{"compound": "a-SiO2 at 4.1 OH nm⁻² with surface-bound O-Mo(PhEt)(PhEt·H)* from the bis(ethylbenzene)molybdenum + O-H* step that moves H onto a PhEt ring", "system": "reaction Mo(PhEt)(PhEt·H)* + H2 → MoH(PhEt)(PhEt·H)* + H* (with that H on an atom that held the fragment, and then MoC16H22 leaves to the gas), lateral cell area 1.45 nm², under 10 Pa of gas", "method": "transition-state theory on ωB97M-V//r²SCAN+rVV10", "remark": "not checked against measurements; a lower path may exist; an approximate top, which may be no true saddle; an upper limit; one patch of a glass that a learned potential made; the precursor's own reaction is doubtful; the saddle covers only part of the step; the slab has a lower form", "log₁₀ of the net reaction rate per surface site (s⁻¹) at 150 °C, side reactions ignored": -8.5, "log₁₀ of the net reaction rate per surface site (s⁻¹) at 250 °C, side reactions ignored": -6.2, "log₁₀ of the net reaction rate per surface site (s⁻¹) at 350 °C, side reactions ignored": -4.7, "log₁₀ of the net reaction rate per surface site (s⁻¹) at 450 °C, side reactions ignored": -3.6}
{"compound": "bare Cu(111) surface", "system": "reaction RuO4 → RuO3* + O* at a full inhibitor layer of butyltrihydroxysilane (bound by Si(nBu)(OH)3 → SiC4H11O3* + ½ H2; 5.4 per nm²), less one molecule per cell,, lateral cell area 1.48 nm², under 10 Pa of gas", "method": "transition-state theory on rev-vdW-DF2//r²SCAN+rVV10", "remark": "not checked against measurements; from a constrained structure, not a true saddle; the inhibitors move aside, over an unknown barrier; the rate leaves out the wait in a deeper state, so may be far too fast; the reference layer relaxed to a lower form; the top may be a constrained point on the way into the layer; with estimated vibrations", "log₁₀ of the net reaction rate per surface site (s⁻¹) at 150 °C, side reactions ignored": -2.1, "log₁₀ of the net reaction rate per surface site (s⁻¹) at 250 °C, side reactions ignored": -4.0, "log₁₀ of the net reaction rate per surface site (s⁻¹) at 350 °C, side reactions ignored": -5.3}
{"compound": "amorphous HfO2 surface with an OH density of 6.7 nm⁻²", "system": "reaction O-H* + Hf(OiPr)4 → O-Hf(OiPr)3* + iPrOH (Hf(OiPr)4 = tetraisopropoxohafnium) at a full inhibitor layer of (dimethylamino)trimethylsilane (bound by SiMe3(NMe2) + H* → SiC3H9* + C2H7N; 2.5 per nm²), less one molecule per cell,, lateral cell area 1.19 nm², under 10 Pa of gas", "method": "transition-state theory on HSE06-D3(BJ)//r²SCAN+rVV10", "remark": "not checked against measurements; one patch of a glass that a learned potential made; with estimated vibrations", "log₁₀ of the net reaction rate per surface site (s⁻¹) at 150 °C, side reactions ignored": 4.1, "log₁₀ of the net reaction rate per surface site (s⁻¹) at 250 °C, side reactions ignored": 4.0, "log₁₀ of the net reaction rate per surface site (s⁻¹) at 350 °C, side reactions ignored": 3.2}
{"compound": "GaN(0001) with every outermost Ga atom capped, 75% by OH and 25% by H2O", "system": "reaction O-H* + Ru(tmm)(CO)3 → O-Ru(CO)3(tmm·H)* (Ru(tmm)(CO)3 = tricarbonyl(trimethylenemethane)ruthenium), lateral cell area 1.05 nm², under 10 Pa of gas", "method": "transition-state theory on HSE06-D3(BJ)//r²SCAN+rVV10", "remark": "r2SCAN+rVV10 missed its lab check on sticking probabilities; includes a surface proton's move; other bonds change too; the polar slab has an unscreened field; the product can fall back, so it assumes a further step that takes 1 s; the slab has a lower form; with estimated vibrations", "log₁₀ of the net reaction rate per surface site (s⁻¹) at 150 °C, side reactions ignored": -15.3, "log₁₀ of the net reaction rate per surface site (s⁻¹) at 250 °C, side reactions ignored": -15.1, "log₁₀ of the net reaction rate per surface site (s⁻¹) at 350 °C, side reactions ignored": -14.9, "log₁₀ of the net reaction rate per surface site (s⁻¹) at 450 °C, side reactions ignored": -14.8}
{"compound": "bare W(110) surface", "system": "reaction [C4H9S]* + WOCl4 → Cl* + [C4H9S]WOCl3 at a full inhibitor layer of butanethiol (bound by BuSH → C4H9S* + ½ H2; 6.1 per nm²), lateral cell area 1.48 nm², under 10 Pa of gas", "method": "transition-state theory on optB88-vdW//r²SCAN+rVV10", "remark": "not checked against measurements; from a constrained structure, not a true saddle; the adsorbed precursor is ionized, so this holds only at about one per cell; the top may be a constrained point on the way into the layer; with estimated vibrations", "log₁₀ of the net reaction rate per surface site (s⁻¹) at 250 °C, side reactions ignored": -32.2, "log₁₀ of the net reaction rate per surface site (s⁻¹) at 400 °C, side reactions ignored": -25.0, "log₁₀ of the net reaction rate per surface site (s⁻¹) at 550 °C, side reactions ignored": -20.5}
{"compound": "amorphous Al2O3 surface with an OH density of 7.2 nm⁻²", "system": "reaction O-H* + Mo(NtBu)2(NMe2)2 → O-Mo(NtBu)2(NMe2)* + HNMe2 (Mo(NtBu)2(NMe2)2 = bis(tert-butylimido)bis(dimethylamido)molybdenum) at a full inhibitor layer of ethanol (bound by EtOH + OH* → C2H5O* + H2O; 5.4 per nm²), less one molecule per cell,, lateral cell area 1.11 nm², under 10 Pa of gas", "method": "transition-state theory on r²SCAN+rVV10", "remark": "not checked against measurements; crowded by its periodic images; from a constrained structure, not a true saddle; one patch of a glass that a learned potential made; the slab has a lower form; the top may be a constrained point on the way into the layer; with estimated vibrations", "log₁₀ of the net reaction rate per surface site (s⁻¹) at 150 °C, side reactions ignored": -22.2, "log₁₀ of the net reaction rate per surface site (s⁻¹) at 250 °C, side reactions ignored": -19.1, "log₁₀ of the net reaction rate per surface site (s⁻¹) at 350 °C, side reactions ignored": -16.9}
{"compound": "amorphous MoO3 with 4.1 OH per nm² (a model of molybdenum's native oxide)", "system": "reaction O-H* + MoCl5 → O-MoCl4* + HCl at a full inhibitor layer of bis(dimethylamino)dimethylsilane (bound by SiMe2(NMe2)2 + H* → SiC4H12N* + C2H7N; 2.0 per nm²), less one molecule per cell,, 1.46 nm² cell, gas at 10 Pa", "method": "transition-state theory on rev-vdW-DF2//r²SCAN+rVV10", "remark": "not checked against measurements; from a constrained structure, not a true saddle; one patch of a glass that a learned potential made; the reference layer relaxed to a lower form; the top may be a constrained point on the way into the layer; with estimated vibrations", "log₁₀ of the net reaction rate per surface site (s⁻¹) at 250 °C, side reactions ignored": 4.1, "log₁₀ of the net reaction rate per surface site (s⁻¹) at 400 °C, side reactions ignored": 4.1, "log₁₀ of the net reaction rate per surface site (s⁻¹) at 550 °C, side reactions ignored": 3.8}
{"compound": "NH2/NH-terminated amorphous Si3N4 (4.3 NH2/nm², 4.3 NH/nm²)", "system": "reaction [C9H21NO3Si]H* + Hf(NMe2)4 → [C9H21NO3Si]Hf(NMe2)3* + HNMe2 (Hf(NMe2)4 = tetrakis(dimethylamido)hafnium) at a full inhibitor layer of (3-aminopropyl)triethoxysilane (bound by APTES → SiC9H22NO3* + H*; 1.7 per nm²), lateral cell area 1.16 nm², under 10 Pa of gas", "method": "transition-state theory on optB88-vdW//r²SCAN+rVV10", "remark": "not checked against measurements; an unconfirmed saddle; its edge-sharing tetrahedra may be unusually reactive; one patch of a glass that a learned potential made; the reference layer relaxed to a lower form; the separated products may be too high; the slab has a lower form; with estimated vibrations", "log₁₀ of the net reaction rate per surface site (s⁻¹) at 150 °C, side reactions ignored": -4.3, "log₁₀ of the net reaction rate per surface site (s⁻¹) at 250 °C, side reactions ignored": -5.0, "log₁₀ of the net reaction rate per surface site (s⁻¹) at 350 °C, side reactions ignored": -5.5}
{"compound": "bare Ru(0001) surface", "system": "reaction [C4H9S]* + Ta(NtBu)(NMe2)3 → NMe2* + [C4H9S]Ta(NtBu)(NMe2)2 (Ta(NtBu)(NMe2)3 = (tert-butylimido)tris(dimethylamido)tantalum) at a full inhibitor layer of butanethiol (bound by BuSH → C4H9S* + ½ H2; 5.7 per nm²), less one molecule per cell,, lateral cell area 1.57 nm², under 10 Pa of gas", "method": "transition-state theory on rev-vdW-DF2//r²SCAN+rVV10", "remark": "not checked against measurements; from a constrained structure, not a true saddle; the final products' energy is unknown; with estimated vibrations", "log₁₀ of the net reaction rate per surface site (s⁻¹) at 150 °C, side reactions ignored": -62.5, "log₁₀ of the net reaction rate per surface site (s⁻¹) at 250 °C, side reactions ignored": -51.9, "log₁₀ of the net reaction rate per surface site (s⁻¹) at 350 °C, side reactions ignored": -44.6}
{"compound": "clean TiN(100) surface", "system": "reaction Ru(tmm)(CO)3 → Ru(tmm)(CO)2* + CO* (Ru(tmm)(CO)3 = tricarbonyl(trimethylenemethane)ruthenium) at a full inhibitor layer of benzaldehyde (bound by benzaldehyde → benzaldehyde*; 2.2 per nm²), less one molecule per cell,, lateral cell area 1.78 nm², under 10 Pa of gas", "method": "transition-state theory on rev-vdW-DF2//r²SCAN+rVV10", "remark": "not checked against measurements; a higher saddle may lie on the way; from a constrained structure, not a true saddle; the product can fall back, so it assumes a further step that takes 1 s; with estimated vibrations", "log₁₀ of the net reaction rate per surface site (s⁻¹) at 150 °C, side reactions ignored": -8.9, "log₁₀ of the net reaction rate per surface site (s⁻¹) at 250 °C, side reactions ignored": -9.8, "log₁₀ of the net reaction rate per surface site (s⁻¹) at 350 °C, side reactions ignored": -10.4}
{"compound": "bare Mo(110) surface", "system": "reaction [C6H5N]H* + AlCl3 → [C6H5N]AlCl2* + HCl at a full inhibitor layer of aniline (bound by aniline → C6H6N* + ½ H2; 2.6 per nm²), lateral cell area 1.54 nm², under 10 Pa of gas", "method": "transition-state theory on optB88-vdW//r²SCAN+rVV10", "remark": "not checked against measurements; from a constrained structure, not a true saddle; the products lie above the transition state; with estimated vibrations", "log₁₀ of the net reaction rate per surface site (s⁻¹) at 150 °C, side reactions ignored": -12.2, "log₁₀ of the net reaction rate per surface site (s⁻¹) at 250 °C, side reactions ignored": -7.0, "log₁₀ of the net reaction rate per surface site (s⁻¹) at 350 °C, side reactions ignored": -3.7}
{"compound": "wurtzite CoO(0001) with 5.7 bridging OH per nm² (a model of cobalt's native oxide)", "system": "reaction Ru(acac)2(CO)2 → Ru(acac)(CO)2* + acac* (Ru(acac)2(CO)2 = bis(acetylacetonato)dicarbonylruthenium), 1.40 nm² cell, gas at 10 Pa", "method": "transition-state theory on rev-vdW-DF2//r²SCAN+rVV10", "remark": "this method missed its lab check on sticking probabilities; a lower path may exist; a lower, reacted state exists; the product can fall back, so it assumes a further step that takes 1 s; this method nearly closes the oxide's gap", "log₁₀ of the net reaction rate per surface site (s⁻¹) at 150 °C, side reactions ignored": -10.2, "log₁₀ of the net reaction rate per surface site (s⁻¹) at 250 °C, side reactions ignored": -8.9, "log₁₀ of the net reaction rate per surface site (s⁻¹) at 350 °C, side reactions ignored": -8.6, "log₁₀ of the net reaction rate per surface site (s⁻¹) at 450 °C, side reactions ignored": -9.6}